1. IrSi2 in C2/m: DFT (PBEsol) ΔH_f -0.54 eV/atom
2. AgAu8CuIn2 in Pmma, superlattice with a 2 + 2 repeat: r2SCAN meta-GGA ΔH_f -0.09 eV/atom
3. Ba2NbO6Ta in Pmma, superlattice with a 2 + 2 repeat: r2SCAN meta-GGA ΔH_f -3.18 eV/atom
4. N2ScY in P4/mmm, superlattice with a 1 + 1 repeat: WC ΔH_f -1.90 eV/atom